DFT results

r²SCAN run on trigonal MgPdInSn [P3m1, trigonal] finished: absorptive part of the interband relative permittivity at 0.5 eV = 11, absorptive part of the interband relative permittivity at 0.75 eV = 14, absorptive part of the interband relative permittivity at 1 eV = 8.3, absorptive part of the interband relative permittivity at 1.25 eV = 25, absorptive part of the interband relative permittivity at 1.5 eV = 32, absorptive part of the interband relative permittivity at 2 eV = 30
r²SCAN run on trigonal PbCrOsO₆ [P312, trigonal] finished: mh* (ab plane) = 7.5 m_e, effective hole mass along the crystallographic c axis = 35 m_e
r²SCAN run on Sc3PS2 [Immm] finished: wavelength of the reflectance dip = 570 nm, reflectivity at the bottom of the spectral dip = 12 %
r²SCAN run on TaMnRuAl [P4mm] finished: real part of the dielectric constant at a wavelength of 633 nm = 7.0, imaginary part of the dielectric constant at a wavelength of 633 nm = 25
r²SCAN+rVV10 run on triclinic C₂₈H₂₄N₂S₂ [P1̄, triclinic] finished: Pugh's ratio B/G = 3.06, speed of longitudinal sound waves = 3.58 km s⁻¹, transverse sound velocity = 1.71 km s⁻¹, vm = 1.92 km s⁻¹, TD = 267 K, minimum lattice thermal conductivity = 0.85 W m-1 K-1
r²SCAN run on CuTa2O6 [P-1] finished: calculated E_gap = 1.67 eV; vs experiment: CuTa2O6 (phase not stated): band gap 2.4 eV
r²SCAN+rVV10 run on monoclinic NiVSe₄ [Cm, monoclinic] (remark: metallic, and in good metals electrons carry most of the heat) finished: Pugh's ratio B/G = 2.26, speed of longitudinal sound waves = 3.32 km s⁻¹, transverse sound velocity = 1.75 km s⁻¹, vm = 1.96 km s⁻¹, TD = 216 K, minimum lattice thermal conductivity = 0.52 W m-1 K-1
r²SCAN+rVV10 run on monoclinic CdRuCl₆ [C2/m, monoclinic] finished: calculated direct gap Eg^dir = 0.69 eV